Calculations on FeAs2O4 (P42/mbc) with r²SCAN+U+rVV10 yield an atomic volume of 14.3 Å³ per atom.